First-principles data

formula, symmetry, case, method, result
Cu1 Rh5, P-3m1, -, PBEsol+DMFT, max. long-lived d moment (PM state) 0.136 μ_B; max. instantaneous d moment 1.311 μ_B; quasiparticle mass enhancement factor m*/m_b 1.212
Cu3 O6 Sc1, Cmmm, -1% axial strain in the [010] direction, PBEsol+DMFT, max. long-lived d moment (PM state) 0.398 μ_B; max. instantaneous d moment 1.013 μ_B; quasiparticle mass enhancement factor m*/m_b 1.626
Cl6 Li1 Ti1 Tl2, P-3m1, lattice parameters set to K2LiTiCl6 values, PBEsol+DMFT, max. long-lived d moment (PM state) 0.998 μ_B; max. instantaneous d moment 1.401 μ_B
ordered MnRu2Sb0.25As0.75, Pm-3m, -1.5% axial strain in the [001] direction, PBEsol+DMFT, max. long-lived d moment (PM state) 3.569 μ_B; max. instantaneous d moment 3.722 μ_B
Al1 Pd2 Pt2, I4/mmm, +2% axial strain in the [100] direction, PBEsol+DMFT, max. long-lived d moment (PM state) 0.019 μ_B; max. instantaneous d moment 0.692 μ_B; quasiparticle mass enhancement factor m*/m_b 1.006
Ti1 W7, P4/mmm, -, PBEsol+DMFT, max. long-lived d moment (PM state) 0.000 μ_B; max. instantaneous d moment 1.582 μ_B; quasiparticle mass enhancement factor m*/m_b 1.018
Fe1 Ni2, P2/m, applied [010]–[001] shear of +5.4%, PBEsol+DMFT, max. long-lived d moment (PM state) 2.210 μ_B; max. instantaneous d moment 2.568 μ_B
Cr2 Pd9 Zr1, P4/mmm, -, PBEsol+DMFT, max. long-lived d moment (PM state) 4.135 μ_B; max. instantaneous d moment 4.256 μ_B
Co1 Fe2 Si1, Fm-3m, -, PBEsol+DMFT, max. long-lived d moment (PM state) 0.992 μ_B; max. instantaneous d moment 1.869 μ_B; quasiparticle mass enhancement factor m*/m_b 2.540
Fe5Co2Pd, I-4m2, -, PBEsol+DMFT, max. long-lived d moment (PM state) 2.330 μ_B; max. instantaneous d moment 2.637 μ_B
TiMnFePt, F-43m, "+2.25% biaxial strain in the (001) plane, other dimensions held", PBEsol+DMFT, max. long-lived d moment (PM state) 3.650 μ_B; max. instantaneous d moment 3.787 μ_B
Fe5Ni3, Cmmm, -, PBEsol+DMFT, max. long-lived d moment (PM state) 2.070 μ_B; max. instantaneous d moment 2.506 μ_B
CdSr2RhO5, Immm, -, PBEsol+DMFT, max. long-lived d moment (PM state) 0.272 μ_B; max. instantaneous d moment 1.359 μ_B; quasiparticle mass enhancement factor m*/m_b 1.308
1T-NbSe2, P-3m1, applied [0001]–[11-20] shear of +4.5%, PBEsol+DMFT, max. long-lived d moment (PM state) 0.171 μ_B; max. instantaneous d moment 1.707 μ_B; quasiparticle mass enhancement factor m*/m_b 1.120
Al8 Fe4 Ti1, I4/mmm, at p = 5 GPa, PBEsol+DMFT, max. long-lived d moment (PM state) 0.851 μ_B; max. instantaneous d moment 1.833 μ_B; quasiparticle mass enhancement factor m*/m_b 2.319
Ge1 Mg2 Ru4 Zr1, P4/mmm, -, PBEsol+DMFT, max. long-lived d moment (PM state) 0.157 μ_B; max. instantaneous d moment 1.428 μ_B; quasiparticle mass enhancement factor m*/m_b 1.228